Computed values

hexagonal Ba3BiBO3 (P6_3/mmc); HSE; net moment 0.00 μB per atom
monoclinic EuAg16Hg7Ge8Te16Se16 (P2); r2SCAN+rVV10 (remark: the magnetic order is undecided); net moment 0.11 μB per atom
tetragonal NaSi2As3 (P4_2/nmc); r²SCAN; net moment 0.00 μB per atom
tetragonal CsAuI3 perovskite (I4/mmm); r2SCAN+rVV10; net moment 0.00 μB per atom
Mg5Ag9 (Cm); DFT-LDA; net moment 0.00 μB per atom
cubic TiGe (P2_13); r²SCAN; net moment 0.00 μB per atom
rhombohedral HfAl8C7 (R3m); r²SCAN; net moment 0.00 μB per atom
orthorhombic RbCuTiO3 (Cmcm); r2SCAN+rVV10; net moment 0.00 μB per atom